2H-aluminum nitride, chromium replacing aluminum (Cr_Al)
functional: r2SCAN meta-GGA
local moment on the Cr atom (charge +2, in its PAW sphere): 1.01 μB
local moment on the Cr atom (charge +1, in its PAW sphere): 1.84 μB
local moment on the Cr atom (charge 0, in its PAW sphere): 2.52 μB
local moment on the Cr atom (charge -1, in its PAW sphere): 3.12 μB
local moment on the Cr atom (charge -2, in its PAW sphere): 3.51 μB

tetragonal BaTiO3 (space group P4mm), Cr on Ti's site
functional: r2SCAN meta-GGA
remark: the perfect host is probably unstable at 0 K
local moment on the Cr atom (charge -1, in its PAW sphere): 2.56 μB